- ZrC [Fm-3m], chromium diffusion by exchange with a vacancy, on the Zr sublattice, in a pair with one Zr vacancy: RPBE on r²SCAN geometries (remark: not checked against measurements; a lower path may be missing; activation energies built on it missed their lab check) Em (3D) 4.93 eV, maximum saddle-point energy of the dopant-moving jumps, with the lowest dopant–vacancy pair as zero 4.77 eV
- α-quartz SiO2(10-10) with 7.6 vicinal silanols per nm², etch step (*O)3SiF + HF(g) → (*O)2SiF2 + *OH (HF breaking the Si-O back bond, with a neighbouring group of the surface as the proton's relay), 1.31 nm² cell: transition-state theory on HSE06-D3(BJ)//r²SCAN+rVV10 with a CCSD(T) cluster correction (remark: r2SCAN+rVV10 missed its lab check on barriers) common logarithm of the rate in s⁻¹ per empty site for crossing the barrier from the gas at 1 Torr and 25 °C -21.6, common logarithm of the rate in s⁻¹ per empty site for crossing the barrier from the gas at 1 Torr and 250 °C -11.6, common logarithm of the rate in s⁻¹ per empty site for crossing the barrier from the gas at 1 Torr and 600 °C -6.2, log10 of the elementary-step rate constant in s⁻¹ from the adsorbed state at T = 25 °C -21.1, log10 of the elementary-step rate constant in s⁻¹ from the adsorbed state at T = 250 °C -6.9, log10 of the elementary-step rate constant in s⁻¹ from the adsorbed state at T = 600 °C 0.6